Calculated properties

tetragonal CaNi$_2$Al intermetallic in P4/mmm, no. 123 was studied in r²SCAN+rVV10 (remark: doubtful), where its mean Fermi velocity ⟨v$_F$⟩ equals 4.073 10⁵ m/s.

Within BEEF-vdW, hexagonal LaGe (lanthanum monogermanide) in P6$_3$/mmc, no. 194 (starting from the NiAs-type structure) (remark: doubtful) is found to have a mean Fermi velocity ⟨v$_F$⟩ of 2.909 10⁵ m/s.